{"compound": "free-standing (001) slab of polar orthorhombic (Pca21) HfO2 with 4 cation layers", "system": "polar axis along c, bare slab, optimized in-plane lattice constants, areas and face labels from the as-cut cell and its polarization", "method": "r2SCAN+rVV10", "remark": "not checked against measurements; the film left that phase as it relaxed, and what it became depends on the search", "lower principal in-plane strain from the bulk's lattice (positive if tensile) [%]": -7.93, "higher principal in-plane strain from the bulk's lattice (positive if tensile) [%]": 5.22, "energy gained by relaxing the in-plane lattice [meV per cation]": 195.0}